First-principles data

Crystal & Space group & System & Theory & Result \\
\hline
zinc-blende GaP & F-43m & Te substituting for P, 1 in 16 & DFT-PBE & lattice constant a 5.560 Å; mean distance from the doped site to its 4 nearest neighbours 2.692 Å; change in volume per atom 3.248 % \\
orthorhombic Ir1 Pt1 W2 & #25 & - & DFT-PBE & lattice constant a 2.779 Å; lattice constant b 4.491 Å; lattice constant c 4.914 Å \\